Crystal & Symmetry & System & Theory & Remark & Density of states within about 0.4 eV of the Fermi energy [states/eV per atom] \\
\hline
AgInBi & F$\bar{4}$3m & neutral antisite Ag on the In sublattice, periodic cell with 24 atoms & DFT-HSE06 & doubtful & 0.439 \\